LAK predicts that the (010) face of orthorhombic AlGa2AsSb2 (space group No. 44) (slab thickness = 8.6 Å) (remark: doubtful: it includes the strain energy of another functional's geometry) has a surface energy per unit area of 0.6 J/m².

GGA-PBEsol gives the (11-20) face of rhombohedral Hg2AsI (space group No. 160) (slab thickness = 9.0 Å) a surface energy per unit area of 0.1 J/m².

SevenNet-0 (machine-learned potential) predicts that the (11-20) face of rhombohedral Hg2STe (space group No. 160) (slab thickness = 6.6 Å) has a surface energy per unit area of 0.1 J/m².

MACE-MPA-0 (machine-learned potential) predicts that the (100) face of monoclinic Sn2In (space group No. 4) (slab thickness = 8.9 Å) has a surface energy per unit area of 0.3 J/m².

GGA-PBE gives the (10-10) face of rhombohedral InTl (space group No. 166) (slab thickness = 6.0 Å) a surface energy per unit area of 0.2 J/m².

MACE-MPA-0+D3(BJ) (machine-learned potential) gives the (11-20) face of trigonal AlGaAs2 (space group No. 156) (slab thickness = 6.1 Å) a surface energy per unit area of 0.8 J/m².

optB88-vdW predicts that the (110) face of tetragonal CoRuSi2 (space group No. 123) (slab thickness = 6.1 Å) (remark: doubtful: it includes the strain energy of another functional's geometry) has a surface energy per unit area of 1.2 J/m².

RPBE predicts that the (110) face of rock salt lead(II) selenide (slab thickness = 13.2 Å) (remark: doubtful: it includes the strain energy of another functional's geometry) has a surface energy per unit area of 0.2 J/m².

PET-OMat-S (machine-learned potential) gives the (010) face of monoclinic hafnium titanate (HfTiO4) (space group No. 7) (slab thickness = 5.3 Å) a surface energy per unit area of 0.5 J/m².

GGA-PBEsol predicts that the (110) face of tetragonal MoGeSi (space group No. 107) (slab thickness = 11.6 Å) (remark: doubtful: it includes the strain energy of another functional's geometry) has a surface energy per unit area of 2.2 J/m².

GGA-PBE gives the (11-20) face of rhombohedral NbTa2TiC4 (space group No. 160) (slab thickness = 7.9 Å) a surface energy per unit area of 3.3 J/m².

BLYP+D3 predicts that the (11-20) face of rhombohedral Al3GaSb4 (space group No. 160) (slab thickness = 6.5 Å) (remark: doubtful: it includes the strain energy of another functional's geometry) has a surface energy per unit area of 0.7 J/m².

PET-OMat-S (machine-learned potential) gives the (10-10) surface of alpha-NiS (space group P63/mmc) (11.8 Å film) a surface energy per unit area of 0.4 J/m².

vdW-DF-C09 predicts that the (001) face of orthorhombic MoW2Si6 (space group No. 21) (slab thickness = 6.6 Å) (remark: doubtful: it includes the strain energy of another functional's geometry) has a surface energy per unit area of 2.6 J/m².

WC gives the (110) face of tetragonal Ru2TaTi (space group No. 123) (slab thickness = 6.5 Å) (remark: doubtful: it includes the strain energy of another functional's geometry) a surface energy per unit area of 2.7 J/m².

GGA-PBEsol predicts that the (001) face of monoclinic CdSe2O5 (space group No. 15) (slab thickness = 7.8 Å) has a surface energy per unit area of 0.2 J/m².

r2SCAN+D3(BJ) predicts that the (100) surface of BaBiO2Cl (space group Cmcm) (8.7 Å film) has a surface energy per unit area of 1.1 J/m².

GGA-PBEsol gives the (11-20) face of trigonal WNbC (space group No. 156) (slab thickness = 6.2 Å) a surface energy per unit area of 3.7 J/m².

PET-OMat-S (machine-learned potential) gives the (0001) face of hexagonal vanadium digermanide (VGe2) (space group No. 180) (slab thickness = 10.9 Å) a surface energy per unit area of 1.2 J/m².

LDA (VWN) gives the (010) surface of Pt2NiCd (space group C2/m) (8.3 Å film) (remark: doubtful: it includes the strain energy of another functional's geometry) a surface energy per unit area of 2.1 J/m².

GGA-PBEsol gives the (001) face of monoclinic CoFeSi4 (space group No. 12) (slab thickness = 6.4 Å) (remark: doubtful: the reference from which the result counts may be unsound) a surface energy per unit area of 2.3 J/m².

GGA-PBEsol predicts that the (010) surface of MgAgN (space group Pnma) (5.4 Å film) has a surface energy per unit area of 1.3 J/m².

LDA predicts that the (11-20) face of hexagonal Mo3CrC2N2 (space group No. 187) (slab thickness = 5.6 Å) (remark: doubtful: it includes the strain energy of another functional's geometry) has a surface energy per unit area of 3.3 J/m².

GGA-PBEsol predicts that the (010) face of monoclinic NiPtTi2Si2 (space group No. 11) (slab thickness = 3.7 Å) has a surface energy per unit area of 2.4 J/m².